{"compound": "TiTaNb3", "space_group": "Fmm2, no. 42", "system": "with the lattice vectors of TiTaW3", "method": "mBEEF", "average DOS within approximately ±0.2 eV of the Fermi level [states/eV per atom]": 1.453}
{"compound": "Cs2ScI5", "space_group": "P4/mmm, no. 123", "method": "DFT (LDA)", "remark": "doubtful", "electron band mass [m_0]": 2.86}
{"compound": "WAlSe4", "space_group": "C2/m, no. 12", "method": "DFT (r2SCAN)", "D_calc [g/cc]": 6.702, "nearest-neighbor distance averaged over all atoms [Å]": 2.450, "a-axis lattice constant [Å]": 11.46, "unit-cell parameter b [Å]": 7.088, "c [Å]": 6.484, "cell angle beta (conventional cell) [deg]": 97.69}
{"compound": "Sr3Sb2O8", "space_group": "R-3m", "system": "-1% biaxial strain in the (0001) plane", "method": "DFT (r2SCAN)", "energy difference ΔE with respect to the unstrained lattice [meV per atom]": 1.451, "mean in-plane normal stress in the tension-positive convention [GPa]": -1.272}
{"compound": "YLuC3N6", "space_group": "R3, no. 146", "system": "with the lattice vectors of LuScC3N6", "method": "hybrid DFT (HSE06)", "theoretical bandgap [eV]": 5.00}
{"compound": "MgAuP", "space_group": "P63/mmc, no. 194", "method": "hybrid DFT (HSE06)", "remark": "doubtful: it includes the strain energy of another functional's geometry", "formation enthalpy [eV atom⁻¹]": -0.29}
{"compound": "Hg2MgSTe2", "space_group": "I-4m2, no. 119", "system": "biaxially strained by +0.5% in the (110) plane", "method": "GAM", "atomic volume [A^3/atom]": 34.4}
{"compound": "Cu2CdHfSe4", "space_group": "I-42m", "system": "+0.5% uniaxial strain along [001]", "method": "hybrid DFT (HSE06)", "a-axis lattice constant [Å]": 5.869, "c [Å]": 11.51, "D_calc [g/cc]": 6.148, "nearest-neighbor distance averaged over all atoms [Å]": 2.497, "minimum first-shell distance around Se [Å]": 2.465, "longest center-to-vertex distance in the Se coordination polyhedron [Å]": 2.659}